First-principles data

At the HSE06 hybrid DFT level, As4 Ba3 Na4 Sr1 (P-43m) shows an E_f of -1.0 eV atom⁻¹.

At the PET-OMat-S (machine-learned potential) level, C3 Cr1 Mo1 W1 (P-6) shows a B_0 of 339 GPa.

At the HSE06 hybrid DFT level, RbLiTeF6 (P312) shows an E_f of -2.5 eV atom⁻¹.

At the Tersoff (force field) level, C3 Si5 (I-42m) (-1.5% [001] uniaxial strain) shows an energy difference ΔE with respect to the unstrained lattice of 1.663 meV atom⁻¹ and a σ_uniaxial (tensile > 0) of -2.832 GPa.

At the HISS level, Cu1 Sn1 Y1 (P63mc) (constrained to the ZrCuSn lattice) shows a DOS near E_F (about ±0.2 eV) of 0.114 states/eV per atom.

According to r2SCAN meta-GGA, Ga2 Mg1 Se3 Te1 (P1) (+1.5% [010] uniaxial strain) has a min. optical phonon freq. at Γ (imag. as negative) of 70.15 cm⁻¹, an average high-frequency dielectric constant of 6.271 and an orientationally averaged refractive index in the long-wavelength limit of 2.504.

At the LAK level, Mg2CdHgSe4 (I-42m) (remark: doubtful: it includes the strain energy of another functional's geometry) shows an E_f of -0.9 eV atom⁻¹.

At the HSE06 hybrid DFT level, Nb1 Rh1 (Cmmm) shows a DOS near E_F (about ±0.2 eV) of 0.677 states/eV per atom and a mean Fermi velocity ⟨v_F⟩ of 4.427 10⁵ m/s.

According to r2SCAN+SOC, Al1 As1 B3 Sb3 (Pm) has an E_f of 0.3 eV atom⁻¹.

According to HSE06 hybrid DFT, Lu3 S1 Sb2 (P-3m1) has a DOS near E_F (about ±0.2 eV) of 0.237 states/eV per atom.

According to r2SCAN meta-GGA, Cu2 Ni1 Rh1 (Fm-3m) has a crystal density of 10.01 g/cm³, a ⟨d_NN⟩ of 2.496 Å, a unit-cell parameter a of 5.764 Å and an average of the 8 shortest interatomic distances from the Cu site of 2.496 Å.

At the HSE06 hybrid DFT level, TiAg5 (P4/mmm) (on the lattice of ZrAg5) shows a DOS near E_F (about ±0.2 eV) of 0.358 states/eV per atom, a spin polarisation near the Fermi level of 8.50 % and a largest local spin magnetic moment μ_spin of 1.212 Bohr magnetons.

According to SevenNet-l3i5 (machine-learned potential), CaCu2SiS4 (I-42m) (+0.8% uniaxial strain along [100]) has an atomic volume of 20 Å³ per atom.

At the MACE-MPA-0 (machine-learned potential) level, ordered Si0.5Sn0.5 (P63mc) ((0001) biaxial strain, ε = -1%) shows a min. optical phonon freq. at Γ (imag. as negative) of 34.45 cm⁻¹.

According to DFT (PBEsol), N4 V3 Zr3 (R32) has a min. optical phonon freq. at Γ (imag. as negative) of 160.0 cm⁻¹, a phonon-limited basal-plane resistivity at 300 K of 90.14 micro-ohm cm, a phonon-limited resistivity along the c axis at 300 K of 119.0 micro-ohm cm, an EPC constant λ of 0.796 and an electron mean free path λ (300 K) of 1.847 nm.

At the HSE06 hybrid DFT level, Ge1 O8 Ti3 (C222) (remark: doubtful: it includes the strain energy of another functional's geometry) shows an E_mix (ref. TiO2 and GeO2, both I41/amd) of 10.15 meV atom⁻¹.

According to DFT (PBEsol), Li1 Os1 Pb1 Ta1 (F-43m) has an atomic volume of 16 Å³ per atom.

According to DFT (PBEsol), K1 O2 Rh1 (P63/mmc) has a B_0 of 126 GPa.

At the DFT (PBEsol) level, Al2 As1 Ga4 Sb5 (P3m1) (remark: without LO-TO splitting) shows a maximum zone-center phonon frequency (no LO-TO splitting) of 326 cm⁻¹.

At the rVV10 level, S3 Sb6 Se2 Te4 (Cm) (at 4.5 GPa) shows an atomic volume of 27 Å³ per atom.

According to DFT (PBEsol), Be1 Te5 Zn4 (R3m) has a conduction-band effective mass of 0.11 mₑ.

At the LDA+SOC level, Nb1 Re1 Ta2 (Fm-3m) shows a computed bandgap energy of 0.0 eV.

At the r2SCAN meta-GGA level, As4 Mg3 Rb2 Si1 (C222) shows an E_f of -0.7 eV atom⁻¹.

According to PET-OMAD-S (machine-learned potential), Mo1 Ru1 (Pmma) has an atomic volume of 14 Å³ per atom.